According to DFT (r2SCAN), In5Se8(311) (F-43m) has a surface energy of 0.16 J/m2.
According to Boltzmann equation in r²SCAN, Ga2Si2O7 (C2/c) (temperature: 300) has a mean lattice thermal conductivity in r2SCAN at 300 K of 12.48 W/(m K), a mean width of the phonons, as a share of their frequency, in r2SCAN at 300 K of 1.2 % and a share of the lattice thermal conductivity that is tunnelling between modes at 300 K by the Boltzmann equation in r2SCAN of 3.07 %.
At the DFT (r2SCAN) level, TaMn2B4 (Immm) shows a net magnetic moment of 0.66 μB/atom.
At the DFT (r2SCAN) level, Al2SiTe (I-42d) shows a calculated least direct gap of 1.29 eV.
At the r²SCAN+rVV10 level, AcPtGe3 (I4mm) shows a shear modulus of 51 GPa and a Young's modulus of 131 GPa.
According to r²SCAN+rVV10, KCo2As2 (I4/mmm) has a plasma frequency along a of 3.75 eV, a plasma frequency along b of 3.75 eV, a plasma frequency along c of 1.53 eV and a highest plasma frequency of any direction of 3.75 eV.
At the DFT (r2SCAN) level, the (201) surface of Nd2Rh2Pd4B (P4/mmm) shows a work function of 3.81 eV.
According to r²SCAN, intrinsic part, bands filled at 300 K, BiTeSe (C2/m) has a spin Hall conductivity in r2SCAN of -7 ħ/e S/cm and a spin Hall conductivity in r2SCAN with the spin along its own flow of 61 ħ/e S/cm.